Task: estimate the r2SCAN+rVV10 with PBEsol's Born charges and ε∞ result for MgO (halite structure) ((001) film clamped to the lattice of TiN, space group I4/mmm, pseudocubic axes a ≤ b, single domain at 0 K and fixed strain) (remark: not checked against measurements; functionals give different space groups; r2SCAN+rVV10 misses the rise in permittivity seen in real (Be,Mg)O films).
Answer: mean zero-frequency dielectric permittivity ε(0) 9.85, out-of-plane static κ 8.75, ε$_a$(0) 10.4, static dielectric constant along b 10.4 and c-axis static κ 8.75

Task: estimate the r2SCAN+rVV10 result for t-Hf$_{0.75}$Zr$_{0.25}$O$_2$:Sc (P42/nmc) with 6.25% Sc on the cation sublattice and 1.56% charge-compensating V_O on the O sublattice (fully relaxed Hf$_{23}$Zr$_7$Sc$_2$O$_{63}$ supercell, one special quasi-random structure) (remark: this method missed its lab check; functionals disagree widely).
Answer: tr(ε^S)/3 (static, relative) 60.7, minimum principal static dielectric constant (clamped, constant strain) 18.6, intermediate principal static κ at fixed strain 67.9 and largest principal low-frequency dielectric constant, clamped (fixed strain) 95.8

Q: What does DFT-LDA give for t-phase ZrO$_2$ (space group P42/nmc) with 6.25 cation% La and 6.25 cation% Nb (polar-phase (001) in-plane lattice, ε$_∥$ = 0%, this phase in its lowest-energy epitaxial orientation, single quasirandom Zr$_{28}$La$_2$Nb$_2$O$_{64}$ supercell) (remark: the same calculation in r2SCAN+rVV10 missed its lab check)?
A: The tr(ε^S)/3 (static, relative) is 48.6, the strain-clamped static relative permittivity normal to the film, fourfold axis perpendicular to the film normal is 54.8, the minimum principal static dielectric constant (clamped, constant strain) is 22.3, the intermediate principal static κ at fixed strain is 54.7 and the largest principal low-frequency dielectric constant, clamped (fixed strain) is 68.7.

Q: What does DFT-LDA give for P21/c ZrO$_2$ with 12.5% of the cations replaced by Nd, charge-balanced by O vacancies at 3.12% site concentration (fully relaxed Zr$_{28}$Nd$_4$O$_{62}$ supercell, one special quasi-random structure)?
A: The tr(ε^S)/3 (static, relative) is 19.6, the minimum principal static dielectric constant (clamped, constant strain) is 16.8, the intermediate principal static κ at fixed strain is 20.2 and the largest principal low-frequency dielectric constant, clamped (fixed strain) is 21.9.

Q: What does DFT-LDA give for t-HfO$_2$:Be (P42/nmc) with 3.12% Be on the cation sublattice and 1.56% charge-compensating V_O on the O sublattice (polar-phase (111) in-plane lattice, ε$_∥$ = 0%, this phase in its lowest-energy epitaxial orientation, single quasirandom Hf$_{31}$BeO$_{63}$ supercell) (remark: the same calculation in r2SCAN+rVV10 missed its lab check; the tetragonal cell is distorted, and is tetragonal only on average; linear only in small fields)?
A: The tr(ε^S)/3 (static, relative) is 43.2, the zero-frequency out-of-plane permittivity, strain-clamped, with the fourfold axis roughly 55° from the film normal is 46.3, the minimum principal static dielectric constant (clamped, constant strain) is 20.0, the intermediate principal static κ at fixed strain is 48.6 and the largest principal low-frequency dielectric constant, clamped (fixed strain) is 61.0.

Q: What does DFT-LDA give for monoclinic (P21/c) ZrO2 with Sb on 12.5% of the cation sites and compensating vacancies on 3.12% of the O sites (stress-free, one quasi-random Zr28Sb4O62 cell)?
A: The tr(ε^S)/3 (static, relative) is 21.8, the minimum principal static dielectric constant (clamped, constant strain) is 18.2, the intermediate principal static κ at fixed strain is 22.3 and the largest principal low-frequency dielectric constant, clamped (fixed strain) is 25.0.

Task: estimate the r2SCAN+rVV10 result for Al,Si-codoped m-Hf$_{0.5}$Zr$_{0.5}$O$_2$ (P21/c), 6.25% Al and 3.12% Si per cation site, compensating V_O on 1.56% of O sites (fully relaxed Zr$_{15}$Hf$_{14}$Al$_2$SiO$_{63}$ supercell, one special quasi-random structure).
Answer: tr(ε^S)/3 (static, relative) 17.9, minimum principal static dielectric constant (clamped, constant strain) 15.2, intermediate principal static κ at fixed strain 18.2 and largest principal low-frequency dielectric constant, clamped (fixed strain) 20.3

Task: estimate the r2SCAN+rVV10 result for t-ZrO$_2$:Y (P42/nmc) with 6.25% Y on the cation sublattice and 1.56% charge-compensating V_O on the O sublattice (polar-phase (001) in-plane lattice, ε$_∥$ = 0%, this phase in its lowest-energy epitaxial orientation, single quasirandom Zr$_{30}$Y$_2$O$_{63}$ supercell) (remark: this method missed its lab check).
Answer: tr(ε^S)/3 (static, relative) 45.6, strain-clamped static relative permittivity normal to the film, fourfold axis perpendicular to the film normal 59.4, minimum principal static dielectric constant (clamped, constant strain) 20.0, intermediate principal static κ at fixed strain 53.8 and largest principal low-frequency dielectric constant, clamped (fixed strain) 63.1

Q: What does r2SCAN meta-GGA give for Pca2₁ HfO$_2$ with 6.25% La on cation sites, compensated by vacancies on 1.56% of O sites ((001) film, equibiaxial strain -3%, one SQS realization, cell contents Hf$_{30}$La$_2$O$_{63}$) (remark: not checked against measurements)?
A: The tr(ε^S)/3 (static, relative) is 21.0, the out-of-plane static dielectric constant at fixed strain is 23.5, the average high-frequency dielectric constant ε$_∞$ is 4.72, the low-frequency dielectric constant along [100], the long axis, at constant strain is 18.5, the static dielectric constant along b at fixed strain is 20.9 and the static relative permittivity ε$_r$ along the polar c-axis at constant strain is 23.5.

Q: What does r2SCAN+rVV10 give for Ce-doped t-Hf$_{0.5}$Zr$_{0.5}$O$_2$ (P42/nmc, 6.25% Ce on cation sites) (polar-phase (111) in-plane lattice, ε$_∥$ = +1%, this phase in its lowest-energy epitaxial orientation, single quasirandom Hf$_{15}$Zr$_{15}$Ce$_2$O$_{64}$ supercell) (remark: this method missed its lab check; functionals disagree widely)?
A: The tr(ε^S)/3 (static, relative) is 79.7, the zero-frequency out-of-plane permittivity, strain-clamped, with the fourfold axis roughly 55° from the film normal is 43.8, the minimum principal static dielectric constant (clamped, constant strain) is 18.8, the intermediate principal static κ at fixed strain is 61.4 and the largest principal low-frequency dielectric constant, clamped (fixed strain) is 158.7.

Task: estimate the DFT-LDA result for anatase-type TiO$_2$ with Ti-site co-doping by 2 Al and 2 Ta per 8 formula units (lowest in energy of the arrangements tried, relaxed to σ$_{ij}$ = 0, C222 space group, ideal anatase frame with a ≤ b, one domain, fixed-strain response at 0 K) (remark: the same calculation in r2SCAN+rVV10 missed its lab check).
Answer: mean zero-frequency dielectric permittivity ε(0) 26.0, ε$_a$(0) 29.3, static dielectric constant along b 29.3 and c-axis static κ 19.3

Q: What does r2SCAN+rVV10 give for aluminum and tantalum co-doped ZrO$_2$, monoclinic P21/c polymorph, 12.5% and 12.5% of cation sites respectively (fully relaxed Zr$_{24}$Al$_4$Ta$_4$O$_{64}$ supercell, one special quasi-random structure)?
A: The tr(ε^S)/3 (static, relative) is 20.3, the minimum principal static dielectric constant (clamped, constant strain) is 16.9, the intermediate principal static κ at fixed strain is 21.1 and the largest principal low-frequency dielectric constant, clamped (fixed strain) is 23.0.

Task: estimate the r2SCAN+rVV10 with PBEsol's Born charges and ε∞ result for a (111) superlattice of perovskite SrTiO3 and CaZrO3 (2 and 2 cation planes in turn, stress-free, space group R3, pseudocubic axes a ≤ b ≤ c, single domain at 0 K and fixed strain) (remark: this method missed its lab check; the cell is polar, so this may be a frozen ferroelectric's response; omits the quantum motion that keeps real SrTiO3 non-polar).
Answer: mean zero-frequency dielectric permittivity ε(0) 39.0, static permittivity ε$_⊥$ perpendicular to the layers 37.4, ε$_a$(0) 38.9, static dielectric constant along b 38.9 and c-axis static κ 39.1

Q: What does r2SCAN+rVV10 give for t-Hf$_{0.5}$Zr$_{0.5}$O$_2$:Sc (P42/nmc) with 6.25% Sc on the cation sublattice and 1.56% charge-compensating V_O on the O sublattice (polar-phase (111) in-plane lattice, ε$_∥$ = +1%, this phase in its lowest-energy epitaxial orientation, single quasirandom Hf$_{15}$Zr$_{15}$Sc$_2$O$_{63}$ supercell) (remark: this method missed its lab check; the tetragonal cell is distorted, and is tetragonal only on average; functionals disagree widely)?
A: The tr(ε^S)/3 (static, relative) is 40.2, the zero-frequency out-of-plane permittivity, strain-clamped, with the fourfold axis roughly 55° from the film normal is 30.8, the minimum principal static dielectric constant (clamped, constant strain) is 19.0, the intermediate principal static κ at fixed strain is 37.9 and the largest principal low-frequency dielectric constant, clamped (fixed strain) is 63.6.

Q: What does r2SCAN+rVV10 give for Ti-doped t-Hf$_{0.5}$Zr$_{0.5}$O$_2$ (P42/nmc, 6.25% Ti on cation sites) (polar-phase (111) in-plane lattice, ε$_∥$ = +3%, this phase in its lowest-energy epitaxial orientation, single quasirandom Hf$_{15}$Zr$_{15}$Ti$_2$O$_{64}$ supercell) (remark: this method missed its lab check; the tetragonal cell is distorted, and is tetragonal only on average)?
A: The tr(ε^S)/3 (static, relative) is 49.0, the zero-frequency out-of-plane permittivity, strain-clamped, with the fourfold axis roughly 55° from the film normal is 27.9, the minimum principal static dielectric constant (clamped, constant strain) is 18.0, the intermediate principal static κ at fixed strain is 31.2 and the largest principal low-frequency dielectric constant, clamped (fixed strain) is 97.7.

Task: estimate the HSE06 hybrid DFT result for polar orthorhombic (Pca21) HfO2 with Sc on 12.5% of the cation sites and Ta on 12.5% of the cation sites (stress-free, one quasi-random Hf24Sc4Ta4O64 cell).
Answer: tr(ε^S)/3 (static, relative) 22.1, low-frequency dielectric constant along [100], the long axis, at constant strain 19.4, static dielectric constant along b at fixed strain 23.9 and static relative permittivity ε$_r$ along the polar c-axis at constant strain 22.8

Task: estimate the r2SCAN meta-GGA result for polar Pca2₁ ZrO$_2$ with cation-site fractions of 6.25% Y and 6.25% Nb ((001) film, equibiaxial strain -2%, one SQS realization, cell contents Zr$_{28}$Y$_2$Nb$_2$O$_{64}$) (remark: not checked against measurements).
Answer: tr(ε^S)/3 (static, relative) 25.0, out-of-plane static dielectric constant at fixed strain 27.6, average high-frequency dielectric constant ε$_∞$ 5.08, low-frequency dielectric constant along [100], the long axis, at constant strain 21.3, static dielectric constant along b at fixed strain 26.0 and static relative permittivity ε$_r$ along the polar c-axis at constant strain 27.6

Q: What does DFT-LDA give for monoclinic (P21/c) Hf0.5Zr0.5O2 with N on 1.56% of the anion sites and F on 1.56% of the anion sites (fully relaxed Hf$_{16}$Zr$_{16}$O$_{62}$NF supercell, one special quasi-random structure)?
A: The tr(ε^S)/3 (static, relative) is 18.3, the minimum principal static dielectric constant (clamped, constant strain) is 15.1, the intermediate principal static κ at fixed strain is 19.1 and the largest principal low-frequency dielectric constant, clamped (fixed strain) is 20.7.

Task: estimate the DFT-LDA result for monoclinic P21/c ZrO$_2$ doped with 6.25% Si on the cation sites (polar-phase (001) in-plane lattice, ε$_∥$ = +1%, this phase in its lowest-energy epitaxial orientation, single quasirandom Zr$_{30}$Si$_2$O$_{64}$ supercell) (remark: not checked against measurements).
Answer: tr(ε^S)/3 (static, relative) 18.4, clamped static ε$_⊥$ with the long axis and the twofold axis in-plane 20.7, average high-frequency dielectric constant ε$_∞$ 5.16, minimum principal static dielectric constant (clamped, constant strain) 16.1, intermediate principal static κ at fixed strain 18.3 and largest principal low-frequency dielectric constant, clamped (fixed strain) 20.7

Task: estimate the DFT-LDA result for polar orthorhombic (Pca21) ZrO2 with La on 6.25% of the cation sites and compensating vacancies on 1.56% of the O sites ((001) film at -2% biaxial strain, one quasi-random Zr30La2O63 cell) (remark: not checked against measurements).
Answer: tr(ε^S)/3 (static, relative) 25.4, out-of-plane static dielectric constant at fixed strain 29.9, average high-frequency dielectric constant ε$_∞$ 5.47, low-frequency dielectric constant along [100], the long axis, at constant strain 20.8, static dielectric constant along b at fixed strain 25.5 and static relative permittivity ε$_r$ along the polar c-axis at constant strain 29.9

Q: What does DFT-LDA give for perovskite-phase GdScO$_3$ ((001)-oriented film under +2% biaxial strain, space group P21/m, pseudocubic axes with a ≤ b, single domain, 0 K, constant strain) (remark: not checked against measurements)?
A: The mean zero-frequency dielectric permittivity ε(0) is 25.9, the out-of-plane static κ is 21.2, the ε$_a$(0) is 26.8, the static dielectric constant along b is 29.8 and the c-axis static κ is 21.1.

Q: What does DFT (PBEsol) give for perovskite-phase SrTiO$_3$ ((110) thin film at an equibiaxial strain of -0.5%, P1 phase, pseudocubic coordinates with a ≤ b, single-domain response at fixed strain and 0 K) (remark: the same calculation in r2SCAN+rVV10 missed its lab check; a very soft mode makes the permittivity uncertain normal to the film; functionals disagree on whether it's polar; the cell is polar, so this may be a frozen ferroelectric's response; its symmetry isn't settled; omits the quantum motion that keeps real SrTiO3 non-polar)?
A: The mean zero-frequency dielectric permittivity ε(0) is 720, the out-of-plane static κ is 1040, the ε$_a$(0) is 710, the static dielectric constant along b is 610 and the c-axis static κ is 840.

Q: What does r2SCAN+rVV10 give for t-ZrO$_2$:Mg (P42/nmc) with 9.38% Mg on the cation sublattice and 4.69% charge-compensating V_O on the O sublattice (fully relaxed Zr$_{29}$Mg$_3$O$_{61}$ supercell, one special quasi-random structure) (remark: this method missed its lab check)?
A: The tr(ε^S)/3 (static, relative) is 37.1, the minimum principal static dielectric constant (clamped, constant strain) is 21.7, the intermediate principal static κ at fixed strain is 43.1 and the largest principal low-frequency dielectric constant, clamped (fixed strain) is 46.5.

Task: estimate the DFT (PBEsol) result for a TiO$_2$/ZrO$_2$ superlattice (rutile phase, (001) stacking) (single-domain I$\bar{4}$ phase at 0 K, repeating sequence of 2 and 2 cation layers, strain clamped at the stress-free state, undistorted rutile axes with a ≤ b) (remark: the same calculation in r2SCAN+rVV10 missed its lab check; undoped rutile TiO2 comes out much too soft).
Answer: mean zero-frequency dielectric permittivity ε(0) 67.1, static permittivity ε$_⊥$ perpendicular to the layers 63.2, ε$_a$(0) 69.0, static dielectric constant along b 69.0 and c-axis static κ 63.2

Task: estimate the DFT (PBEsol) result for Ba-doped SrTiO$_3$ perovskite (3 Ba replacing Sr per 8 f.u.) (one quasi-random cell, stress-free, space group Cm, pseudocubic axes a ≤ b ≤ c, single domain at 0 K and fixed strain) (remark: the same calculation in r2SCAN+rVV10 missed its lab check; functionals disagree over twofold along one direction; the cell is polar, so this may be a frozen ferroelectric's response; omits the quantum motion that keeps real SrTiO3 non-polar).
Answer: mean zero-frequency dielectric permittivity ε(0) 141, ε$_a$(0) 156, static dielectric constant along b 133 and c-axis static κ 133

Q: What does HSE06 hybrid DFT give for polar orthorhombic (Pca21) HfO2 with Y on 6.25% of the cation sites and compensating vacancies on 1.56% of the O sites (stress-free, one quasi-random Hf30Y2O63 cell)?
A: The tr(ε^S)/3 (static, relative) is 20.9, the low-frequency dielectric constant along [100], the long axis, at constant strain is 18.4, the static dielectric constant along b at fixed strain is 22.1 and the static relative permittivity ε$_r$ along the polar c-axis at constant strain is 22.2.

Task: estimate the r2SCAN+rVV10 with PBEsol's Born charges and ε∞ result for Ba-doped SrTiO$_3$ perovskite (4 Ba replacing Sr per 8 f.u.) (one quasi-random cell, (001) film clamped to the lattice of SrMoO3, space group Cc, pseudocubic axes a ≤ b, single domain at 0 K and fixed strain) (remark: this method missed its lab check; functionals disagree over twofold along one direction; for one orientation of the dopants; the cell is polar, so this may be a frozen ferroelectric's response; omits the quantum motion that keeps real SrTiO3 non-polar).
Answer: mean zero-frequency dielectric permittivity ε(0) 129, out-of-plane static κ 218, ε$_a$(0) 83.8, static dielectric constant along b 83.8 and c-axis static κ 218

Task: estimate the DFT (PBEsol) result for Pca2₁ Hf$_{0.5}$Zr$_{0.5}$O$_2$ with 6.25% Gd on cation sites, compensated by vacancies on 1.56% of O sites ((001) film, equibiaxial strain -1%, one SQS realization, cell contents Hf$_{15}$Zr$_{15}$Gd$_2$O$_{63}$) (remark: not checked against measurements).
Answer: tr(ε^S)/3 (static, relative) 23.6, out-of-plane static dielectric constant at fixed strain 25.4, average high-frequency dielectric constant ε$_∞$ 5.26, low-frequency dielectric constant along [100], the long axis, at constant strain 20.5, static dielectric constant along b at fixed strain 24.8 and static relative permittivity ε$_r$ along the polar c-axis at constant strain 25.4

Q: What does DFT (PBEsol) give for monoclinic (P21/c) ZrO2 with Ca on 3.12% of the cation sites and compensating vacancies on 1.56% of the O sites (clamped to the polar phase's (111) plane at +1% biaxial strain, in its own lowest orientation, one quasi-random Zr31CaO63 cell) (remark: not checked against measurements)?
A: The tr(ε^S)/3 (static, relative) is 21.8, the static relative permittivity perpendicular to the film plane, strain held fixed, long axis inclined about 55° and twofold axis about 55° to the normal, the normal within the obtuse monoclinic angle is 23.2, the average high-frequency dielectric constant ε$_∞$ is 5.42, the minimum principal static dielectric constant (clamped, constant strain) is 19.1, the intermediate principal static κ at fixed strain is 22.4 and the largest principal low-frequency dielectric constant, clamped (fixed strain) is 23.8.

Q: What does r2SCAN+rVV10 give for polar orthorhombic (Pca21) Hf0.25Zr0.75O2 with uncompensated vacancies on 1.56% of the O sites (stress-free, one quasi-random Zr24Hf8O63 cell) (remark: not checked against measurements)?
A: The tr(ε^S)/3 (static, relative) is 24.0, the average high-frequency dielectric constant ε$_∞$ is 5.19, the low-frequency dielectric constant along [100], the long axis, at constant strain is 20.9, the static dielectric constant along b at fixed strain is 25.7 and the static relative permittivity ε$_r$ along the polar c-axis at constant strain is 25.3.

Q: What does r2SCAN meta-GGA give for monoclinic P21/c HfO$_2$ (coherent with the (101) plane of the polar phase at +2% biaxial strain, in its own most stable orientation) (remark: not checked against measurements)?
A: The tr(ε^S)/3 (static, relative) is 17.8, the static permittivity normal to the film (at fixed strain, with its long axis at about 45° to the film's normal, its twofold axis in the film's plane and the normal within its obtuse angle) is 19.9, the average high-frequency dielectric constant ε$_∞$ is 4.68, the minimum principal static dielectric constant (clamped, constant strain) is 15.1, the intermediate principal static κ at fixed strain is 17.8 and the largest principal low-frequency dielectric constant, clamped (fixed strain) is 20.5.

Q: What does r2SCAN meta-GGA give for tetragonal (P42/nmc) HfO2 with Gd on 6.25% of the cation sites and F on 3.12% of the anion sites (stress-free, one quasi-random Hf30Gd2O62F2 cell) (remark: the same calculation in r2SCAN+rVV10 missed its lab check; the tetragonal cell is distorted, and is tetragonal only on average)?
A: The tr(ε^S)/3 (static, relative) is 44.8, the minimum principal static dielectric constant (clamped, constant strain) is 19.0, the intermediate principal static κ at fixed strain is 47.5 and the largest principal low-frequency dielectric constant, clamped (fixed strain) is 67.9.